Computed values

A surface O atom (bonded to Si, and to Zr of the adsorbate; accepting an H bond from O; 0.6 Å below the adsorbate-free surface's top heavy atom; one of 2 alike) beside the adsorbed product of the step O-H* + O-Zr(C5H5)(NMe2)2* → (O)2Zr(C5H5)(NMe2)* + HNMe2 (earlier: ZrCp(NMe2)3 binds at O-H and loses NMe2 as HNMe2) on SiO$_{2}$ (amorphous, 4.1 surface OH per nm²) (θ = 0.69 nm⁻²) was studied in PBEsol ΔSCF on r2SCAN+rVV10 geometries (remark: its lab check passed, but had no case like this; one small patch, and a learned potential made the glass; the surface is metastable, as it has a lower form; the product may have lower forms), where its O 1s core ionization energy (relative to the vacuum level of the surface with no adsorbate, calibrated using one experimental peak) equals 537.06 eV and its O 1s BE shift from the substrate signal equals -1.10 eV.